Simulation summary

Calculations on LaAu₄In₂ in I4/mmm with DFT (PBEsol) yield an atomic volume of 20.6 A^3/atom. With HSE06 hybrid DFT, we obtain for Ti2RhPtAl2 in P-6m2 an atomic volume of 14.8 A^3/atom. With PET-OMat-S (machine-learned potential), we obtain for VCo₂Zn in P4/mmm an atomic volume of 11.9 A^3/atom. Calculations on RuPb₂ in I4/mcm (at 6 GPa) with rev-vdW-DF2 yield an atomic volume of 20.8 A^3/atom.